Simulation summary

compound; symmetry; case; method; remark; result
(0001)-oriented β-Si3N4 covered by OH and NH species at respective areal densities of 6.0 and 6.0 per nm²; -; etch step (*N)2(*NH)SiF + HF(g) → (*N)(*NH)SiF2 + *NH (HF breaking the Si-N back bond (to *N)), in-plane cell area of 1.50 nm²; r²SCAN+rVV10; "one edge is a state of the slab's back; the surface is metastable, as it has a lower form"; "pre-reaction highest occupied energy level of the slab with respect to vacuum -6.56 eV; E_LUMO − E_vac of the slab before reaction -1.94 eV"
wurtzite GaN; P63mc; Ni at an interstitial site (Ni_{i}), charge +1, spin 1/2, about Cs symmetry, nucleus: Ga with 4 N at 1.90 to 2.04 Å and 1 Ni at 2.38 Å, 2.38 Å from the atom with the most spin; DD-PBE0 on HSE06 geometries; the isotropic part lacks core polarization; "Fermi contact term for ⁶⁹Ga -15.6 MHz; anisotropic part (A∥ − a_iso)/2 of the ⁶⁹Ga hyperfine interaction 3.69 MHz"
H2O2 on a suspended single layer of MoS2; -; intact molecule, surface coverage 0.72 nm^-2; r²SCAN+rVV10; -; "surface deformation energy 0.00 eV; energy cost of distorting the adsorbate from its free geometry to its adsorbed geometry 0.01 eV; ΔE_int of the deformed adsorbate and slab -0.24 eV; nonlocal dispersion contribution to the adsorption energy -0.12 eV; ΔZPE_ads 0.02 eV; highest harmonic wavenumber of the adsorbate 3691 cm⁻¹"
SiH2F2* → SiHF2* + H* on Mo(111); -; -; rev-vdW-DF2; not checked against measurements; ΔE_rxn (species adsorbed separately) -1.18 eV
Al0.67Sc0.33N (wurtzite), Gd content 16.7% of cation sites; -; zero pressure, one Al24Sc16Gd8N48 SQS; DFT-LDA; -; piezoelectrically stiffened longitudinal sound velocity along the c axis 7.00 km s⁻¹
O vacancy with added F near the amorphous Al2O3/amorphous In3GaZn2O8 interface; -; distance from interface 2 into the amorphous Al2O3: 0.4 Å; HISS; "one site in one model; includes a wider rearrangement of the stack; not checked against measurements"; fluorine binding energy (positive when bound, relative to the free atom) for a charge-conserving reaction at q = +1 6.65 eV
polar orthorhombic (Pca21) ZrO2 with Si on 6.25% of the cation sites, with the dopants filling adjacent cation planes in turn, normal to the polar phase's c axis; -; stress-free, Zr30Si2O64 cell; r²SCAN+rVV10; -; "average volume per cation 33.82 Å³; mean anion polar displacement (fluorite reference) 0.252 angstrom"
cubic C; Fd-3m; C vacancy (VC), charge -1, spin 3/2, about Td symmetry, nucleus: C with 4 C at 1.54 to 1.55 Å, 2.44 Å from the atom with the most spin, mean of 12 alike; r²SCAN on HSE06 geometries; -; spin density integrated over the atom's Voronoi cell 0.034 electrons
M-phase (P21/c) HfO2 (001) film with 8 layers of metal ions and vacuum on both sides; -; pristine surface; HSE06 on r²SCAN+rVV10 geometries; not checked against measurements; "surface energy σ (mean of both faces) 1.62 J/m²; E_rel (reference: bulk monoclinic P21/c) 332.5 meV per cation; unsigned vacuum potential jump ΔV_vac between opposite faces 0.01 eV"
a 5-atom Ti cluster on bare β-Mo2N(001); -; unreacted with the surface; RPBE; "the same calculation in r2SCAN+rVV10 missed its lab check; rests on an intact structure that is metastable against reacting with the surface"; energy of the heaped or upright form less the flat-lying form 0.52 eV
freestanding 2H-phase WSe2 monolayer with one Se atom replaced by Cl under 4% in-plane biaxial tension; -; -; r²SCAN+rVV10; "depends on the cell's size; not checked against measurements"; neutral-state formation energy with gaseous Cl2 and solid selenium as the reference phases 0.86 eV
self-trapped holes (a peroxide at charge +2) in amorphous Ga-Zn oxide (Ga:Zn = 5:1); -; on atoms within a few Å of an O site at the top of the valence band, originally bonded to Ga at 1.81 Å, Zn at 1.88 Å, Zn at 1.96 Å, Fermi level at the conduction band minimum, against the perfect film; HSE06 hybrid DFT; "a learned potential made the glass; not checked against measurements, and a related check on crystals missed; one site in one model"; formation energy at charge +2 5.50 eV